{"compound": "RbSnCl3", "space_group": "R-3", "system": "neutral Sn-on-Cl antisite, 30-atom cell", "method": "HSE06", "calculated largest E_g near the Fermi energy [eV]": 1.829, "calculated HOMO-LUMO gap [eV]": 1.074, "total spin moment m_s of the cell [Bohr magnetons]": 1, "largest on-site spin moment [Bohr magnetons]": 0.321}
{"compound": "tin sesquiselenide (Sn2Se3)", "space_group": "R-3m", "system": "2D form, 1L", "method": "mTASK", "remark": "doubtful", "WF [eV]": 4.82}
{"compound": "zinc metagermanate (ZnGeO3)", "space_group": "Pnma", "system": "indium incorporated on the germanium sublattice, 1 in every 8 substituted", "method": "LDA", "remark": "doubtful", "total spin moment m_s of the cell [Bohr magnetons]": 0.449, "largest on-site spin moment [Bohr magnetons]": 0.018}
{"compound": "InAl2GaP3Sb", "space_group": "Pm", "method": "HSE06", "hole effective mass (harmonic mean over directions) [m₀]": 0.231, "InGa3P3Sb–InAl3P3Sb mixing energy (Pm endmembers as reference) [meV/atom]": 1.380}
{"compound": "CaScTaIr2 (100) surface", "space_group": "I-4m2", "system": "slab thickness = 8.7 Å", "method": "HSE12s", "remark": "doubtful: it includes the strain energy of another functional's geometry", "surface energy σ [J/m²]": 1.60}
{"compound": "YGa6", "space_group": "P4/nbm", "method": "r²SCAN", "heat of formation [eV/atom]": -0.36}
{"compound": "Mg3NiIn3Ge2 (10-10) surface", "space_group": "P-62m", "system": "slab thickness = 12.5 Å", "method": "PBEsol", "average DOS within approximately ±0.2 eV of the Fermi level [states/eV per atom]": 0.351}
{"compound": "Cu2HgSnSe3S", "space_group": "Cm", "method": "LAK", "remark": "doubtful: it includes the strain energy of another functional's geometry", "Cu2HgSnSe4–Cu2HgSnS4 mixing energy (I-42m endmembers as reference) [meV/atom]": 2.625}
{"compound": "β-mercury tetraborate", "system": "gallium incorporated on the mercury sublattice, 1 in every 4 substituted", "method": "WC", "calculated largest E_g near the Fermi energy [eV]": 3.533, "calculated HOMO-LUMO gap [eV]": 0.288}
{"compound": "Nb2WMo", "space_group": "Fm-3m", "method": "PBEsol", "average DOS within approximately ±0.2 eV of the Fermi level [states/eV per atom]": 0.575, "average band velocity magnitude at E_F [10⁵ m/s]": 8.209}
{"compound": "Ca8AuBi5", "space_group": "I-4", "system": "sodium incorporated on the calcium sublattice (site 1 of 2), Na doping level: 12.5%", "method": "r²SCAN", "unit-cell edge length a [Å]": 9.578, "lattice parameter c [Å]": 9.617, "avg. dopant–NN distance (9 neighbors) [Å]": 3.492, "relative variation of the volume per atom [%]": -0.057}
{"compound": "Nb5WC2N4", "space_group": "P3m1", "system": "P substituting for N (site 4 of 4), 1 in 16", "method": "HSE06", "average DOS within approximately ±0.4 eV of the Fermi level [states/eV per atom]": 0.243}
{"compound": "Fe7Co5PdNi", "space_group": "P4mm", "method": "PBEsol", "C13 [GPa]": 202.7, "C33 [GPa]": 238.4, "C44 [GPa]": 132.7, "largest on-site spin moment [Bohr magnetons]": 2.854, "polycrystalline Poisson's ratio ν (Hill average)": 0.350}
{"compound": "WMo2S5Te", "space_group": "Cm", "system": "2D form, 2L", "method": "vdW-DF-cx", "electron effective mass [m₀]": 0.51}
{"compound": "InGaWO6", "space_group": "P-421m", "method": "PBEsol", "calculated minimum direct band gap [eV]": 1.439}
{"compound": "Ca3Cu", "space_group": "P4/mmm", "system": "zirconium incorporated on the calcium sublattice (12-fold site), 1 in every 24 substituted", "method": "HSE06", "average DOS within approximately ±0.4 eV of the Fermi level [states/eV per atom]": 0.820}